Computed values

* NaNiO$_2$(010) (space group No. 14), d$_{slab}$ = 6.0 Å: GGA-PBEsol ionization energy 3.91 eV